Calculated properties

Q: What does r2SCAN-L give for AlOSc3 in Pm-3m, no. 221 ((111)-plane biaxial strain: -3%)?
A: The electronic DOS in a window of about ±0.2 eV centered on the Fermi energy is 0.641 states/eV per atom, the E(ε) − E(0) is 24.35 meV atom⁻¹ and the mean biaxial stress (tension positive) is -7.723 GPa.